dissociation of adsorbed C2H2 into 2 adsorbed CH on Ir(111) at a B precoverage of 23.3 nm⁻², surface cell area 1.03 nm² by harmonic transition-state theory on optB88-vdW//rev-vdW-DF2 (remark: the same calculation in rev-vdW-DF2 missed its lab check on clean surfaces' barriers; the saddle has no imaginary mode on a rigid slab; the surface itself rearranges; the layer rearranges into a higher form than its reference, and a lower one may exist; the search may have missed a lower arrangement of the layer) → log10 of the reactive sticking coefficient at 300 °C 0.0
loss of one H atom from adsorbed Si2H6 to the Ru(0001) surface, leaving SiH3SiH2* and H*, at an oxygen precoverage of 5.9 atoms per nm², surface cell area 1.02 nm² by harmonic transition-state theory on r2SCAN+rVV10//rev-vdW-DF2 (remark: the same calculation in rev-vdW-DF2 missed its lab check on clean surfaces' barriers) → log10 of the probability of reaction per impinging gas molecule at 300 °C, provided the layer does not block it 0.0
BH3* → BH2* + H* on Mo(110) already carrying 2.9 × 10¹⁴ (CH3)3CN/cm², surface cell area 1.75 nm² by harmonic transition-state theory on rev-vdW-DF2 (remark: this method missed its lab check on clean surfaces' barriers; the barrier may be too high, as the path starts above the reactants' lowest state; any barrier to entering the layer is left out) → log10 of the probability of reaction per impinging gas molecule at 300 °C, provided the layer does not block it 0.0
reaction Rh(C2H4)2(Cp)* → Rh(C2H4)(Cp)* + C2H4* on Rh(111) precovered with 10.2 O per nm², surface cell area 1.57 nm² by harmonic transition-state theory on rev-vdW-DF2 (remark: this method missed its lab check on clean surfaces' barriers; any barrier to entering the layer is left out; may be too fast, as any rise to the separated fragments isn't counted) → log10 of the probability of reaction per impinging gas molecule at 300 °C, provided the layer does not block it 0.0
the reaction O2* → 2 O* on Si-terminated tetragonal MoSi2(112) precovered with 12.1 O per nm², 1.24 nm² cell by harmonic transition-state theory on optB88-vdW//rev-vdW-DF2 (remark: the same calculation in rev-vdW-DF2 missed its lab check on clean surfaces' barriers; the layer has a lower arrangement that the search missed; the surface itself rearranges; the layer rearranges into a higher form than its reference, and a lower one may exist; may include a further rebuilding of the surface; the path may rise further; any barrier to entering the layer is left out; only an estimate, as no saddle converged) → log10 of the probability of reaction per impinging gas molecule at 300 °C, provided the layer does not block it 0.0